Simulation summary

With HSE06+D3(BJ), we obtain for As substituting for S in Hf2TiSSe5 in P3m1 (1 in 4) (remark: doubtful: it includes the strain energy of another functional's geometry) a ΔE_sub of 2.96 eV.

Calculations on the Pt_{Ir} defect in Nb-Ir compound Nb3Ir in Pm-3n, cubic (1 out of 8) with r2SCAN+rVV10 yield a N(E) within ~0.4 eV of EF of 0.726 states/eV per atom.

With PBEsol, we obtain for the neutral V_{Si} defect in nickel silicide (Ni7Si) in Fm-3m, cubic (supercell of 32 atoms) (remark: doubtful) a total spin magnetic moment of the cell of 11.63 μB.

Calculations on A15 AuTa3 in Pm-3n, cubic with PBEsol yield a N(E) within ~0.4 eV of EF of 1.110 states/eV per atom.

With r2SCAN+SOC, we obtain for the C_{Ge} defect (site 7 of 11) in Ge11Si3Sn2 in Pm, monoclinic (1 out of 22) a theoretical electronic gap between occupied and empty levels of 0.000 eV.

With r2SCAN, we obtain for the Pb_{In} defect in indium gallium aluminum arsenide (In2Ga2AlAs5) in I-4m2, tetragonal (1 out of 6) a ΔE_sub of 1.60 eV.

Calculations on the Sb_{Ca} defect in CaFH2Rb in P4/mmm, tetragonal (1 out of 6) with r2SCAN yield a ΔE_sub of 4.88 eV.

Calculations on the (11-20) surface of YO in R-3m (10.7 Å film) with HSE06 yield a WF of 2.61 eV.

With r2SCAN+D3(BJ), we obtain for CaCdI4 in C2/m a hole eff. mass (directional harmonic avg.) of 0.769 m_e.

With HSE06, we obtain for the Pd-Ni-Au-In compound PdNiAuIn2 in P3m1, trigonal a theoretical band gap of 0.00 eV.

Calculations on the (11-20) surface plane of strontium calcium copper phosphide (SrCaCu2P2) in P-3m1, trigonal (slab thickness = 6.0 Å) with PBEsol yield a theoretical smallest direct gap of 0.442 eV.

Calculations on CoPdNi2 in I-4m2 with PBEsol yield a lowest q = 0 optical phonon frequency ν_opt (minus sign if imaginary) of 166.2 cm^-1.

With PBEsol, we obtain for the Sc-Zr-Ga compound ScZrGa4 in Imm2, orthorhombic an E_form of -0.63 eV/atom.

With r2SCAN, we obtain for calcium tin oxide (CaSn4O9) in C2, monoclinic an E_form of -1.93 eV/atom.

With PET-OMat-S (machine-learned potential), we obtain for the Sn_{As} defect in AsCa2NZn in P4/mmm, tetragonal (1 out of 6) a ΔE_sub of 1.29 eV.

Calculations on the As_{Ge} defect in Ge2N2O in Cm, monoclinic (1 out of 12) with DD-r2SCANH yield a theoretical electronic gap between occupied and empty levels of 2.753 eV, a total spin magnetic moment of the cell of 1 μB and a largest on-site spin moment of 0.249 μB.

Calculations on the (100) surface plane of Y-Rh-Au compound YRhAu2 in I4/mmm, tetragonal (slab thickness = 4.0 Å) with r2SCAN yield a γ_surf of 1.41 J/m2.

With BEEF-vdW, we obtain for the (11-20) surface plane of Sb4Te3 in R-3m, rhombohedral (slab thickness = 10.8 Å) a γ_surf of 0.45 J/m2.

With r2SCAN, we obtain for palladium gold tin antimonide (PdAu2Sn2Sb2) in C2/m, monoclinic an E_form of -0.21 eV/atom.

Calculations on the B_{O} defect in calcium rhodium oxide (CaRh3O4) in Pm-3n, cubic (1 out of 16) with r2SCAN yield a ΔE_sub of 3.56 eV.

With r2SCAN, we obtain for the Co_{Ni} defect in zirconium nickel silicide (ZrNi2Si2) in I4/mmm, tetragonal (1 out of 10) a ΔE_sub of 0.24 eV.

With GAM, we obtain for the Pt_{Ni} defect in Rh-Ni compound Rh3Ni in Pm-3m, cubic (1 out of 8) (remark: doubtful) a total spin magnetic moment of the cell of 21.3 μB.

Calculations on a (001) surface slab of Ti-Co compound TiCo (thickness of about 8 Å, with substitution of the outermost Co by Ir) with HSE06 yield a WF of 4.82 eV.

Calculations on the (0001) surface plane of lithium arsenide (Li3As) in P6_3/mmc, hexagonal (slab thickness = 15.6 Å) with PBEsol yield an electron affinity of 2.12 eV.